Calculated properties

Formula & Symmetry & Case & Functional & Remark & Surface energy γ [J/m2] \\
\hline
orthorhombic Hf1 Pt1 Ru1 Sb2 Zr1 & Pmm2 & (001) facet & DFT-r2SCAN & may be polar & 1.77 \\
hexagonal Be9 N2 O6 & P6$_{3}$/mmc & (10$\bar{1}$0) facet & DFT-PBEsol & - & 1.53 \\
triclinic Hg3 O6 V2 & P$\bar{1}$ & (10$\bar{1}$) facet & DFT-r2SCAN & - & 0.41 \\
Pd2Ga2Al & P-3m1 & (11-20) surface & DFT-r2SCAN & - & 1.23 \\
cubic Cu1 Te1 & Fm$\bar{3}$m & (311) facet & r2SCAN+rVV10 & - & 0.32 \\
Zr3Os2AuSb3 & Imm2 & (132) surface & DFT-PBEsol & may be polar & 1.70 \\
trigonal As2 Ga1 Ge2 Li1 Si5 & P3m1 & (10$\bar{1}$1) facet & r2SCAN+rVV10 & perhaps lowered by a distortion & 1.24 \\
triclinic Cs3 Rb1 S3 Te3 & P1 & ($\bar{1}$11) facet & r2SCAN+rVV10 & - & 0.27 \\